{"compound": "In7GaPAs7", "space_group": "P1", "method": "HSE06 hybrid DFT", "computed largest gap near EF [eV]": 0.532, "computed energy gap between occupied and unoccupied states [eV]": 0.532}
{"compound": "NiCu2Zn3", "space_group": "P-3m1", "system": "(10-10) surface, 7.1 Å film", "method": "GGA-PBEsol", "γ_surf [J m-2]": 1.55}
{"compound": "ordered Ba0.8Ca0.2F2(100) surface", "space_group": "I4/m", "system": "t_film = 9.5 Å", "method": "HISS+SOC", "EA [eV]": 1.02}
{"compound": "HgZn3Te4", "space_group": "Pmm2", "method": "r2SCAN meta-GGA", "volume per atom [Å³/atom]": 30.0}
{"compound": "La6As2S", "space_group": "C2/m", "method": "AM05", "density of states within about 0.4 eV of the Fermi energy [states/eV per atom]": 1.079}
{"compound": "LaCo2", "space_group": "Fd-3m", "system": "Al substituting for Co, 1 in 16", "method": "GGA-PBEsol", "ΔE_sub [eV]": -0.74}
{"compound": "Sn3Ge3Si", "space_group": "Cm", "system": "neutral Si vacancy defect (next to 1 Ge, 1 Si and 2 Sn), cell size N_atoms = 42", "method": "HSE12", "remark": "doubtful: a label or description may not fit the structure that was computed", "density of states within about 0.4 eV of the Fermi energy [states/eV per atom]": 0.140}
{"compound": "Ba2ZnUO6", "space_group": "Fm-3m", "system": "neutral Zn on the Ba site, 30-atom cell, μi = μi(pure element)", "method": "r2SCAN+D3(BJ)-ATM", "formation energy [eV]": 5.26}